RPBE at r2SCAN's lattice gives interstitial fluorine next to arsenic on a lattice site in Si (silicon) (charge 0, C3v symmetry, atom: the defect's F, with 1 Si as neighbours) an Einstein frequency along the stiffest axis (all other atoms fixed, 64-site supercell) of 363 cm^-1.
r2SCAN gives interstitial hydrogen next to sulfur on the oxygen site in α-quartz silicon dioxide [P3221] (charge -1, C1 symmetry, atom: the defect's H, with 1 Si as neighbours) an Einstein wavenumber ν̃_E in the stiffest direction with the remaining atoms held fixed of 2206 cm^-1, a ν̃_E (intermediate-stiffness axis, all other atoms fixed) of 1127 cm^-1 and an Einstein wavenumber along the softest principal axis (all other atoms fixed) of 1053 cm^-1.